At the HSE06 level, La2Pd2PNO2 (P4mm) (remark: doubtful: this method may have relaxed the cell to another structure than the given one) shows a formation energy per atom of -1.67 eV atom⁻¹. According to EAM (force field), Heusler ZrPd₂Al (Fm3̄m, no. 225) ((001) plane strained biaxially by +3%) has a lowest zone-centre optic mode frequency (negative when imaginary) of 120.6 1/cm. According to r²SCAN, In₂Ga₂Al₃N₇ (R3m, no. 160) has a calculated Eg^dir of 1.005 eV. According to PBEsol, A15 tungsten ((110) plane strained biaxially by -1.2%) has an average DOS within approximately ±0.2 eV of the Fermi level of 0.313 states/eV per atom, an E_strained − E_unstrained of 7.699 meV atom⁻¹ and a mean biaxial stress (tension positive) of -6.509 GPa. According to r²SCAN, AgInSeS (I2₁2₁2₁, no. 24) has a volume per atom of 26.2 Å³ per atom. According to MACE-MPA-0+D3(BJ) (machine-learned potential), BiSb₃Te₄S₂ (Pm, no. 6) has a formation energy per atom of -0.25 eV atom⁻¹. According to PET-OMat-S (machine-learned potential), ordered Ru₅Si₀.₅Ge₀.₅ (C2/m, no. 12) has a bulk elastic modulus of 253 GPa. According to SOGGA, Mg₂Sn₂P₃As (C2, no. 5) ((001) plane strained biaxially by +0.75%) has a volume per atom of 25.4 Å³ per atom. According to HSE06, LaTi₂Zn (P4/mmm, no. 123) has an average band velocity magnitude at EF of 3.187 10⁵ m/s. At the rVV10 level, Se₂I (C2/m, no. 12) shows a volume per atom of 31.9 Å³ per atom. When SnS2 (phase not stated) is measured, the band gap is 2.18 eV (bulk). At the PBEsol level, SnS₂ (tin disulfide) (Pnnm, no. 58) shows a calculated Eg of 0.00 eV. At the HSE06 level, HfTiHg (P4/nmm, no. 129) shows an average DOS within approximately ±0.2 eV of the Fermi level of 0.648 states/eV per atom.